Within r²SCAN on r²SCAN+rVV10 geometries, a C atom (bonded to 2 H and C, and to Si of the surface) of intact adsorbed C2H4 on Si0.5Ge0.5(100)-p(2×2) (clean, asymmetric-dimer model) (coverage 0.82 per nm²) (remark: one random arrangement of the alloy) is found to have a Bader charge on C in the ground state of -0.62 e, a q_Bader(C) with the core hole (hole charge included) of -1.32 e and a ΔN_Bader of the adsorbate (core-hole state minus ground state, overestimates charge transfer) of 0.43.
Within r²SCAN+rVV10//rev-vdW-DF2, CH3CH2OH* → CH3CH2O* + H* on acac-precovered Mo(110) (2.3 acac/nm²) (1.75 nm² cell, acac: acetylacetonate) (remark: the same calculation in rev-vdW-DF2 missed its lab check on clean surfaces' barriers; the layer has a lower arrangement that the search missed; the barrier may be too high, as the path starts above the reactants' lowest state; the clean surface's cell may differ in width) is found to have a ΔETS relative to the clean surface (gas-phase reference for both) of 0.34 eV.
Within ωB97X-D3(BJ), gaseous VCl3(OtBu) (name: (tert-butoxo)trichlorovanadium) is found to have a largest Cl–V–O bond angle of 116 °.
Within r²SCAN on HSE06 geometries, Li on Ga's site next to Zr on Ga's site in β-Ga2O3 (C2/m) (charge 0, spin 1/2, on the Ga site with 4 O at a mean 1.84 Å and the Ga site with 6 O at a mean 2.00 Å, about C1 symmetry, nucleus: Ga with 6 O at 1.92 to 2.07 Å, 2.0 Å from the atom with the most spin) is found to have a Voronoi atomic spin population ρ of -0.007 electrons.
The close-packed A-type ledge, whose riser is a square microfacet, on the (111) face (titanium termination) of cubic titanium nitride (TiN) (Fm-3m, no. 225) (unreconstructed, one layer high, from the vicinal (223) surface with terraces 12.0 Å wide, lowest-energy edge termination in PBEsol at midway chemical potentials, whose least coordinated atom is N with 3 neighbours, with 1.3 more N atoms per period than the crystal and its terraces would have, for the N atom with 3 neighbours within 2.53 Å) was studied in DFT-PBEsol, where its atomic shift from the bulk-truncated position perpendicular to the vicinal plane (positive toward the vacuum) equals -0.17 Å and its average relative bond-length change Δd/d_bulk equals -9.0 %.
The etch step ClF3(g) → ClF2 (near the surface, with no covalent bond to it) + F (on 1 Se), where the ClF2 is held as an anion (ClF3 breaking its Cl-F bond) on monolayer MoSe2 (1.51 nm² cell) was studied in HSE06-D3(BJ)//r²SCAN+rVV10 (remark: not checked against measurements), where its binding energy of the reactant to the surface (negative if bound) equals -0.34 eV and its E(product) − E(separated reactants) equals -0.86 eV.
The removal of one surface atom as GeS(g) on Ge(100)-p(2×2) + 6.3 S/nm², adsorbed on the bare buckled-dimer surface (1.28 nm² cell) was studied in rev-vdW-DF2//r²SCAN+rVV10 (remark: not checked against measurements; a rebuilt layer, which a real surface needn't reach; an upper bound), where its ΔE_removal at the most favorable site found, with any ligands drawn from the surface equals 1.90 eV.
Within DLPNO-CCSD(T)/CBS//B3LYP-D4 plus ωB97M-V/SMD solvation, the aqueous cleavage of the Si-O bond of Si(OH)2F-OSiH3 (a cluster model of SiO2) by HF (1 further explicit water, etchant at 1 mol/L, associative path) (remark: this method missed its lab check; in ωB97M-V/SMD it lies below a neighboring minimum, so is no barrier from that side) is found to have a Gibbs free energy of TS3 (Si-O bond cleavage) relative to the separated reactants at 25 °C of 36.4 kJ/mol.
gaseous IrHCl2 (name: dichlorohydridoiridium) was studied in G0W0@ωB97X-D3(BJ)//ωB97X-D3(BJ) (remark: not checked against measurements), where its electron binding energy of occupied level 1, numbered downward from the highest with degenerate levels taken together equals 9.5 eV, its electron binding energy of occupied level 2, numbered downward from the highest with degenerate levels taken together equals 10.1 eV, its electron binding energy of occupied level 3, numbered downward from the highest with degenerate levels taken together equals 10.2 eV, its electron binding energy of occupied level 4, numbered downward from the highest with degenerate levels taken together equals 10.3 eV, its electron binding energy of occupied level 5, numbered downward from the highest with degenerate levels taken together equals 10.4 eV and its electron binding energy of occupied level 6, numbered downward from the highest with degenerate levels taken together equals 11.1 eV.
The band of the rock of CH3 bonded to Ga (the lower in wavenumber of 2 such; 2 modes per cell) at the reacting site after the step Hf-O-H* + GaMe3 → Hf-O-GaMe2* + CH4 (earlier: HfCl4 binds at O-H and loses Cl as HCl, then H2O replaces the grafted group's Cl with OH, releasing HCl (three times)) on hydroxylated (101) face of α-cristobalite SiO2 with 4.9 OH nm⁻² present as single silanols (1.6 nm² cell) was studied in DFT-PBEsol (remark: such values missed their lab check in r2SCAN+rVV10; the product may have lower forms), where its intensity-weighted average harmonic wavenumber equals 670 cm^-1.
a missing arsenic atom near the interface of In0.5Ga0.5As coherently grown on InP(001) (3.7 Å into the In0.5Ga0.5As from interface 1, at a site bonded to 2 Ga + 2 In) was studied in hybrid DFT (HSE06) (remark: one site in one model; one charge is only metastable; the defect moves or rebonds away from this site; not converged with the cell's size; this method missed its lab check; includes rebonding), where its configuration coordinate displacement ΔQ for the -1/-3 transition equals 12.7 amu^½ Å.
Within DFT (r2SCAN), an O atom (bonded to 2 In and 1 Ga; 3.84 Å from the defect) at interstitial H (charge -1; as H on metal; nearest metals In at 1.7 Å, In at 3.0 Å, Ga at 3.1 Å, Ga at 3.3 Å and Ga at 3.6 Å) in amorphous In-Ga-Zn oxide (In:Ga:Zn = 2:3:1) (remark: such values missed their lab check; a learned potential made the glass; usually not the lowest form at this charge) is found to have a ¹⁷O C_Q of 4.81 MHz and an EFG asymmetry parameter η of 0.44.
Within DFT (r2SCAN), vacancy-mediated migration of antimony in hexagonal palladium silicide (Pd2Si) (P-62m, no. 189) (on Pd's site, paired with a vacancy of Pd) (remark: not checked against measurements; the host rearranges differently round the pair and the lone vacancy) is found to have a vacancy–solute binding energy, positive for attraction of 0.43 eV.
Within hybrid DFT (HSE06), an O vacancy with added NH near the interface of amorphous SiO2 on amorphous InGaZnO4 (2.2 Å into the amorphous InGaZnO4 from interface 1) (remark: one site in one model; the passivant doesn't stay bonded at the defect; this method missed its lab check) is found to have a one third of the trace of the 14N hyperfine tensor A, atom with the most spin, charge state +5 of 17.2 MHz.
Within binary-encounter-Bethe (BEB) theory on G0W0 levels//ωB97X-D3(BJ), gaseous SiF2(NH2) (name: amidodifluorosilicon) (remark: not checked against measurements) is found to have a total electron-impact ionization cross section at 10 eV of 0.0678 Å², a total electron-impact ionization cross section at 12 eV of 0.257 Å², a total electron-impact ionization cross section at 15 eV of 0.704 Å², a total electron-impact ionization cross section at 20 eV of 1.92 Å², a total electron-impact ionization cross section at 30 eV of 4.27 Å² and a total electron-impact ionization cross section at 50 eV of 6.56 Å².
Within TASK on r²SCAN+rVV10 geometries, S-site-doped 2H-WS2 (P63/mmc) with an atomic ratio I/(S + I) of 1% (3.7×10²⁰ cm⁻³) (bulk layered crystal, periodic array of neutral dopants, at the undoped r2SCAN+rVV10 lattice, no spin-orbit coupling) (remark: not checked against measurements; its carriers are neither clearly free nor bound) is found to have a spin magnetic moment per dopant atom of 0.84 μ_B, a local magnetic moment of I of 0.05 μ_B and a magnetic moment on the atoms neighboring I of 0.49 μ_B.
Within rev-vdW-DF2 with HSE06 band edges, hydrogen at the tellurium position (HTe) in rhombohedral Bi3SbTe6 (R-3m, no. 166) (an ordered alloy, on the 6c site with 3 Bi neighbours at a mean 3.07 Å, with the pure elements as reservoirs) (remark: not checked against measurements) is found to have a formation energy (EF = Eg/2) of 1.84 eV and a favoured charge state with the Fermi energy at the middle of the band gap of 1 e.
the decomposition of HCOOH* into HCOO* and H* over Ir(111) with MeCp preadsorbed at 1.9 × 10¹⁴ cm⁻² (1.61 nm² cell) was studied in rev-vdW-DF2 (remark: this method missed its lab check on clean surfaces' barriers), where its forward activation barrier from the adsorbed reactant equals 0.15 eV and its transition-state energy relative to the separately adsorbed products equals 0.79 eV.
An O atom (bonded to 2 Si at 1.74 to 1.75 Å and 1 Al at 2.05 Å; 3.2 Å from the defect's centre; 0.1 Å into the amorphous Al2O3 from the interface) at an O vacancy (charge +2; 2.8 Å into the amorphous Al2O3 from the interface) in a stack of Al2O3 on (001) silicon was studied in PBEsol ΔSCF on HSE06 geometries (remark: atoms' shifts narrowly missed their lab check; one small model of the interface; includes a wider rearrangement of the stack; not converged with the cell's size), where its O 1s chemical shift from the average binding energy in the bulk-like region of the amorphous Al2O3 in the absence of the defect equals 1.03 eV and its ΔE_init(O 1s) relative to the mean binding energy inside defect-free a-Al2O3 equals 1.98 eV.
Within LAK on r²SCAN geometries, an O vacancy with one H 4.0 Å away (charge 0; as H on metal; the missing O was bonded to 1 Ga and 3 Zn; the metals nearest to the vacant site are Zn at 1.6 Å, Zn at 1.7 Å, Zn at 1.8 Å, Zn at 3.5 Å and Zn at 3.5 Å) in non-crystalline In–Ga–Zn oxide with [In]:[Ga]:[Zn] = 1:3:6 (remark: not checked against measurements; a learned potential made the glass; this form is never the stable one in HSE06) is found to have an rms width of the whole ESR spectrum from In, Ga and H hyperfine coupling of 4.5 mT, an RMS field spread σB of the whole In, Ga and H EPR hyperfine pattern about its center of gravity (largest single-nucleus contribution excluded) of 2.4 mT and a fractional spin participation ratio in a supercell of approximately 150 atoms of 0.046.
Within HISS, an N vacancy complexed with H near the interface of coherently strained Al0.25Ga0.75N on GaN(0001) (1.0 Å into the Al0.25Ga0.75N from interface 1, the Ga face, (0001), of GaN against Al0.25Ga0.75N) (remark: one site in one model; a metastable level in HSE06; the same calculation in HSE06 missed its lab check) is found to have a (+1/0) charge transition level above the VBM of GaN of 2.60 eV.
Zn_Al defect near the interface between amorphous Al2O3 and the amorphous InGaZnO4 beneath it (0.4 Å into the amorphous Al2O3 from interface 2, at a site bonded to 4 O, Fermi level at the VBM of amorphous InGaZnO4, against hcp Zn and fcc Al) was studied in hybrid DFT (HSE06) (remark: one site in one model; a hybrid's energy for a metal is a doubtful reference; not checked against measurements), where its formation energy (q = +1) equals 4.76 eV and its formation energy (q = -1) equals 7.16 eV.
the gas-phase ligand-exchange reaction Mo(N(CH3)2)4 + Si2H6 → MoH(N(CH3)2)3 + CH3N(CH3)SiH2SiH3 was studied in r²SCAN-D4//ωB97X-D3(BJ) (remark: not checked against measurements), where its relative enthalpy of the triplet transition state for step 1 of 2 at 298 K (separated reactants = 0) equals 37.0 kJ/mol.
Within ωB97M-V/SMD//B3LYP-D4, aqueous Sc-N scission with F⁻ as the etching species (ScF2(H2O)-NHSc(OH)2(H2O) cluster for ScN) (3 further explicit waters, etchant at 1 mol/L, a path on which the metal first binds the new group) (remark: this method missed its lab check; includes the metal's uptake of water; the metal may hold too few waters; forms with a further bridge, which can be much lower, were left out) is found to have an electronic energy of the reactant complex relative to the isolated reactants of -163.9 kJ/mol, an electronic energy of the Sc–F bond-forming first transition state with respect to the separated reactants of -137.6 kJ/mol, an electronic energy of the pre-cleavage intermediate bearing a new non-water ligand on the metal, referenced to the free reactants of -184.9 kJ/mol, an electronic energy ΔEel of the second TS (H transfer with rupture of the Sc–N bond) referenced to the infinitely separated reactants of -129.5 kJ/mol and an electronic energy ΔE of the product complex referenced to the free reactants of -239.0 kJ/mol.
Within r²SCAN on HSE06 geometries, Sr on Hf's site next to Ta on Hf's site in monoclinic HfO2 (P21/c) (charge -2, spin 1/2, about C1 symmetry, nucleus: O with 1 Ta at 2.04 Å and 2 Hf at 2.06 to 2.12 Å, 2.04 Å from the atom with the most spin) is found to have a Voronoi atomic spin population ρ of 0.037 electrons.
Within r²SCAN+rVV10, the ligand transfer F* + AlH(CH3)2 → H* + AlF(CH3)2, which hands H to a top La atom (originally bonded to 9 F) on LaF3(0001) (1.33 nm² cell) (remark: other bonds change too) is found to have a d(H–La) of the new bond in the product of 2.40 Å.
Within rev-vdW-DF2, the Ru(C6H6)(chd)* → Ru(cyclo[CCHCHCHCHCH])(chd)* + H* step on the (10-15) facet of Ru with a preadsorbed CO layer of 5.9 per nm² (1.69 nm² cell, chd: 1,3-cyclohexadiene) (remark: this method missed its lab check on clean surfaces' barriers) is found to have a ΔETS relative to the clean surface (gas-phase reference for both) of 0.46 eV.
Within rev-vdW-DF2, Hf_N defect in a freestanding h-BN monolayer (remark: the same atoms are lower as another defect; depends on the cell's size; a lower bound, as the guest's own compounds aren't counted; not checked against measurements) is found to have a B-rich formation energy for charge state q = 0, with hafnium supplied from its hcp metal of 7.71 eV and a N-rich formation energy for charge state q = 0, with hafnium supplied from its hcp metal of 10.26 eV.
Within r²SCAN ΔSCF, magnesium at the indium position complexed with zirconium at the indium position (MgIn–ZrIn) in bixbyite indium oxide (Ia-3, no. 206) (charge 0, on the In site with 6 O at 2.18 Å and the In site with 6 O at 2.13 to 2.23 Å, atom: Zr with 6 O at 2.05 to 2.20 Å, part of the defect) (remark: such values missed their lab check, which had only other elements) is found to have a Zr 3d core-level shift with respect to Zr_In in the +1 charge state of -0.43 eV, an initial-state Zr 3d binding-energy shift with respect to the Zr_In defect with charge +1 of -0.44 eV and a final-state screening term in ΔEB(Zr 3d) relative to Zr_In(q = +1) of 0.01 eV.
Within DFT (r2SCAN), a Zn atom (neighbours O at 1.94, 2.00, 2.05, 2.19 and 2.25 Å; nearest metal Ga at 2.75 Å; 4.49 Å from the defect) at an O vacancy (charge +1; the missing O was bonded to 2 Ga and 1 Zn; nearest metals Zn at 1.4 Å, Ga at 2.1 Å, Ga at 2.5 Å, Ga at 2.7 Å and Ga at 3.3 Å) in gallium zinc oxide (amorphous, 1 Ga per 2 Zn) (remark: not checked against measurements; a learned potential made the glass; the isotropic part lacks core polarization; this form is never the stable one in HSE06) is found to have a ⁶⁷Zn isotropic hyperfine parameter A_iso of 11.9 MHz, a principal value of A(⁶⁷Zn) with the smallest magnitude of 11.1 MHz, a principal ⁶⁷Zn HFCC (middle in magnitude) of 11.5 MHz and a principal ⁶⁷Zn hyperfine coupling constant of largest magnitude of 13.1 MHz.
Within HSE06 ΔSCF, an O atom (bonded to 3 Hf at 2.02 to 2.29 Å; 2.5 Å from the defect's centre; 4.5 Å into the amorphous HfO2 from the SiO2/HfO2 interface nearest the channel's lower face) at an O vacancy (charge 0; 4.8 Å into the amorphous HfO2 from the SiO2/HfO2 interface nearest the channel's upper face) in a stack of HfO2/SiO2 on Si(110) (remark: atoms' shifts narrowly missed their lab check; one small model of the interface; includes this model's interface dipole) is found to have an O 1s core-electron binding energy (CEBE) minus its mean inside the amorphous SiO2 on the channel's top face without the defect of -1.59 eV.
Eu-doped antipolar orthorhombic Pbca ZrO2 with 12.5% Eu on the cation sites and 3.12% charge-compensating O vacancies on the O sites (stress-free, one quasi-random Zr28Eu4O62 cell) was studied in DFT (LDA) (remark: not checked against measurements; a more distorted form of the stress-free polar phase is lower), where its relative energy with respect to the ferroelectric Pca2_1 phase equals -18.1 meV per formula unit.